Calculated properties

Formula & Symmetry & Functional & Remark & Result \\
\hline
AgInMg2Se4 & Cm & r²SCAN+rVV10 & doubtful & hole conductivity effective mass (directional harmonic mean) 0.712 m0 \\
barium platinate (BaPtO3) & C2/m & mBJ & doubtful & hole conductivity effective mass (directional harmonic mean) 2.639 m0 \\
Se5TaV & Pmn2_1 & r²SCAN+D3(BJ) & - & hole conductivity effective mass (directional harmonic mean) 0.747 m0; ΔH_mix relative to V2Se5 (Pmmn) and Ta2Se5 (Pmmn) 6.545 meV atom⁻¹ \\
Cd6S5Se & C222 & SG4 & - & hole conductivity effective mass (directional harmonic mean) 0.262 m0 \\
ClF3HNa5 & Cm & GGA-PBEsol & doubtful & hole conductivity effective mass (directional harmonic mean) 3.394 m0 \\
Br4H4O3SZr4 & R3m & rev-vdW-DF2 & - & hole conductivity effective mass (directional harmonic mean) 2.016 m0; ΔH_mix relative to ZrSHBr (R3m) and ZrOHBr (R3m) 11.84 meV atom⁻¹ \\
F6SrZn2 & C2/m & N12 & doubtful & hole conductivity effective mass (directional harmonic mean) 4.448 m0 \\
AlGa2O6Sc & R3 & r2SCAN meta-GGA & - & hole conductivity effective mass (directional harmonic mean) 2.056 m0; VRH shear modulus G 103.4 GPa; Hill-averaged Young's modulus 268.5 GPa; ΔH_mix relative to GaAlO3 (R3c) and GaScO3 (R3c) 16.65 meV atom⁻¹; Hill-averaged Poisson ratio 0.298; polycrystalline P-wave velocity 8.356 km/s \\
nickel(III) phosphate (NiPO4) & I4_1md & r2SCAN meta-GGA & - & hole conductivity effective mass (directional harmonic mean) 2.093 m0; max. atomic spin moment m_s 0.982 Bohr magnetons \\
In2N4ScY & I-4m2 & WC & doubtful & hole conductivity effective mass (directional harmonic mean) 0.816 m0 \\
ClCsF6 & R-3 & DFT-LDA & - & hole conductivity effective mass (directional harmonic mean) 2.886 m0 \\
As4Hf4IrRh3 & P-43m & DFT-LDA & - & hole conductivity effective mass (directional harmonic mean) 0.219 m0; ΔH_mix relative to HfRhAs (F-43m) and HfIrAs (F-43m) 0.301 meV atom⁻¹ \\